An F atom (in F4P; bonded to P; F-P 1.55 Å; one of 2 alike) of reacted PF5 (split into F4HOP (with OH from the slab, with no bond to the surface) and F (on Si)) on α-cristobalite SiO2(101) with 4.9 single silanols per nm² (coverage 0.61 per nm²) was studied in PBEsol ΔSCF on r2SCAN+rVV10 geometries (remark: its lab check passed, but had no case like this; other products may be lower), where its fluorine 1s ionisation energy referred to the adsorbate-free surface's vacuum level after calibration against a single measured line equals 693.56 eV.
Within LAK on r2SCAN geometries, a Zn atom (bonded to 4 O; 3.55 Å from the defect) at interstitial H (charge +1; as a hydroxyl; nearest metals Zn at 2.4 Å, Ga at 2.5 Å, Ga at 2.5 Å, In at 2.6 Å and In at 3.0 Å) in reduced-density amorphous InGaZnO4 (ρ = 5.53 g cm⁻³) (remark: such values missed their lab check; a learned potential made the glass) is found to have a C_Q (e²qQ/h) of ⁶⁷Zn of 20.2 MHz.